monoclinic HfO2 in P21/c, Lu on Hf's site next to Ta on Hf's site
functional: PBE0
binding energy of the complex (Lu_Hf× + Ta_Hf• ⇌ (Lu_Hf–Ta_Hf)•, isolated defects minus complex): 0.10 eV
binding energy of the complex (Lu_Hf′ + Ta_Hf• ⇌ (Lu_Hf–Ta_Hf)×, isolated defects minus complex): 0.30 eV
binding energy of the complex (Lu_Hf′ + Ta_Hf× ⇌ (Lu_Hf–Ta_Hf)′, isolated defects minus complex): 0.07 eV
binding energy of the complex (Lu_Hf′ + Ta_Hf′ ⇌ (Lu_Hf–Ta_Hf)′′, isolated defects minus complex): -0.15 eV

ZnO, fluorine-for-oxygen substitution paired with a chlorine-for-oxygen substitution (FO–ClO)
functional: DFT-HSE06
binding energy of the complex (Cl_O• + F_O• ⇌ (Cl_O–F_O)••, isolated defects minus complex): -0.45 eV

ordered Hf0.5Zr0.5O2 in Pc, no. 7, tantalum-for-hafnium substitution paired with an aluminum-for-zirconium substitution (TaHf–AlZr), alloy in an ordered configuration
functional: DFT-HSE06
remark: some electrons of Al_Zr–Ta_Hf(-5) may be the host's own; Al_Zr–Ta_Hf(-5) may not be converged; some electrons of Ta_Hf(-4) may be the host's own
binding energy of the complex (Al_Zr′ + Ta_Hf′′′′ ⇌ (Al_Zr–Ta_Hf)′′′′′, isolated defects minus complex): -0.23 eV

quartz (SiO2) in P3221, no. 154, nitrogen-for-oxygen substitution paired with a carbon-for-oxygen substitution (NO–CO)
functional: DFT-HSE06
remark: C_O–N_O(+3) may not be converged; the host may rearrange around C_O–N_O(+3)
binding energy of the complex (C_O•• + N_O• ⇌ (C_O–N_O)•••, isolated defects minus complex): 3.10 eV

monoclinic ZrO2 in P21/c, no. 14, titanium-for-zirconium substitution paired with a carbon-for-oxygen substitution (TiZr–CO)
functional: DFT-HSE06
remark: the host may rearrange around C_O(+4)
binding energy of the complex (C_O•••• + Ti_Zr× ⇌ (C_O–Ti_Zr)••••, isolated defects minus complex): 1.07 eV

GaAs, carbon-for-arsenic substitution paired with an arsenic-on-gallium antisite (CAs–AsGa)
functional: DFT-r2SCAN
binding energy of the complex (As_Ga•• + C_As′ ⇌ (As_Ga–C_As)•, isolated defects minus complex): 0.51 eV
binding energy of the complex (As_Ga• + C_As′ ⇌ (As_Ga–C_As)×, isolated defects minus complex): 0.27 eV
binding energy of the complex (As_Ga× + C_As′ ⇌ (As_Ga–C_As)′, isolated defects minus complex): 0.07 eV

corundum (Al2O3), magnesium-for-aluminum substitution paired with a lanthanum-for-aluminum substitution (MgAl–LaAl)
functional: DFT-HSE06
binding energy of the complex (p-type limit, EF = Ev, isolated defects minus complex): 0.35 eV
binding energy of the complex (EF = Ev + Eg/2, isolated defects minus complex): 0.07 eV
binding energy of the complex (n-type limit, EF = Ec, isolated defects minus complex): 0.07 eV
binding energy of the complex (neutral defects, isolated defects minus complex): 0.87 eV

beta-Ga2O3 in C2/m, no. 12, chlorine-for-oxygen substitution paired with an aluminum-for-gallium substitution (ClO–AlGa)
functional: DFT-HSE06
binding energy of the complex (Al_Ga× + Cl_O• ⇌ (Al_Ga–Cl_O)•, isolated defects minus complex): -0.05 eV

wurtzite GaN in P63mc, Cd on Ga's site next to Zn on Ga's site
functional: DFT-HSE06
binding energy of the complex (Cd_Ga× + Zn_Ga× ⇌ (Cd_Ga–Zn_Ga)×, isolated defects minus complex): 0.30 eV
binding energy of the complex (Cd_Ga× + Zn_Ga′ ⇌ (Cd_Ga–Zn_Ga)′, isolated defects minus complex): 0.27 eV
binding energy of the complex (Cd_Ga′ + Zn_Ga′ ⇌ (Cd_Ga–Zn_Ga)′′, isolated defects minus complex): -0.50 eV

cubic diamond (C), substitutional beryllium atom paired with a substitutional aluminum atom (BeC–AlC)
functional: DFT-HSE06
binding energy of the complex (Al_C× + Be_C• ⇌ (Al_C–Be_C)•, isolated defects minus complex): 5.53 eV
binding energy of the complex (Al_C× + Be_C× ⇌ (Al_C–Be_C)×, isolated defects minus complex): 5.07 eV
binding energy of the complex (Al_C′ + Be_C× ⇌ (Al_C–Be_C)′, isolated defects minus complex): 4.69 eV

4H-SiC in P63mc, no. 186, silicon vacancy paired with a vanadium-for-silicon substitution
functional: DFT-HSE06
remark: V_Si–v_Si(+1) can rearrange into a lower defect; V_Si–v_Si can rearrange into a lower defect; v_Si can rearrange into a lower defect
binding energy of the complex (p-type limit, EF = Ev, isolated defects minus complex): 0.02 eV

Si, interstitial sodium atom paired with a substitutional carbon atom (Na_i–C_Si)
functional: DFT-HSE06
remark: the host may rearrange around C_Si–Na_i(-1)
binding energy of the complex (C_Si× + Na_i• + 2 e⁻ ⇌ (C_Si–Na_i)′, isolated defects minus complex): 0.11 eV

ZnGaInO4 in P2/m, no. 10, tungsten-for-indium substitution paired with a gallium-on-zinc antisite (WIn–GaZn), alloy in an ordered configuration
functional: DFT-r2SCAN
binding energy of the complex (Ga_Zn• + W_In•• ⇌ (Ga_Zn–W_In)•••, isolated defects minus complex): -0.61 eV
binding energy of the complex (Ga_Zn• + W_In• ⇌ (Ga_Zn–W_In)••, isolated defects minus complex): -0.35 eV

β-Si3N4 in P63/m, no. 176, interstitial hydrogen atom paired with an oxygen-for-nitrogen substitution (H_i–O_N)
functional: DFT-r2SCAN
remark: the host may rearrange around O_N(-1)
binding energy of the complex (O_N′ + H_i′ ⇌ (O_N–H_i)′′, isolated defects minus complex): -0.10 eV